When Ca₂PtNiO₆ (R3̄) is calculated with MACE-MPA-0 (machine-learned potential), the volume is 11.9 Å³/atom.
When GeSnC (I4̄m2) is calculated with PET-OMAD-S (machine-learned potential), the volume is 18.3 Å³/atom.
When TiRu₂MoN₄ (P3m1) is calculated with MACE-MPA-0 (machine-learned potential), the volume is 9.7 Å³/atom.
When Pt₂CoPdNi₄Si₄ (Amm2) (ε_biax = -1% in the (001) plane) is calculated with PET-OMat-S (machine-learned potential), the volume is 12.3 Å³/atom.
When LiCaLuF₆ (P3) ([11̄00] axis strained uniaxially by +1.6%) is calculated with PBEsol, the volume is 11.2 Å³/atom.
When TaW2 (P63/mmc) is calculated with LDA, the volume is 16.7 Å³/atom.
We ran HSE06 on LuBiAl2O6 (P4/mmm) and found that its volume is 10.1 Å³/atom.
When Fe2V2O7 (C2/c) is calculated with HSE06, the volume is 13.7 Å³/atom.